DFT results

* V3Mo5 (space group P4/mmm): r2SCAN unit-cell edge length a 3.083 Å, cell length c 12.32 Å, mass density 8.968 g/cm3, average nearest-neighbor distance 2.664 Å, distance from vanadium to the closest atom in its first coordination shell 2.655 Å, longest center-to-vertex distance in the V coordination polyhedron 2.673 Å
* hexagonal WSi2 (space group P6222), +1% uniaxial strain along [1-100]: LDA strain energy 1.563 meV per atom, uniaxial stress σ (positive in tension) 3.857 GPa
* Ga3InAsSb2P (space group Pm): r2SCAN+SOC (remark: doubtful: the gap is so narrow that the bands may be inverted) electron effective mass m* 0.03 mₑ
* Y2Au2Ga (space group Cmmm): r2SCAN mass density 9.597 g/cm3, average nearest-neighbor distance 2.810 Å, unit-cell edge length a 4.460 Å, length of lattice vector b 14.08 Å, cell length c 3.535 Å, average of the 9 shortest interatomic distances from the Au site 2.955 Å
* Ta3W2Cu (space group P4/mmm): SOGGA calculated band gap 0.00 eV
* Pb2Sn2Se2TeS (space group Cm), +1.6% uniaxial strain along [010], other dimensions held: PBEsol (remark: doubtful: this method may have relaxed the cell to another structure than the given one; without LO-TO splitting) ω_max(Γ) 161 cm-1
* ScZrIr2 (space group Cmmm): PBEsol E_f -0.90 eV/atom
* copper(I) tetrabromoaluminate (space group I-4): SOGGA electron effective mass m* 0.33 mₑ